CuAgPdO4 in Imma, #74, +0.5% biaxial strain in the (001) plane | DFT-PBEsol | N(E) within ~0.4 eV of EF: 0.483 states/eV per atom | strain-induced change in total energy: 0.177 meV atom⁻¹ | average in-plane stress (tensile positive): 0.612 GPa
Cu8Ru in I4/mmm, #139 | DFT (LDA) | N(E) within ~0.2 eV of EF: 0.676 states/eV per atom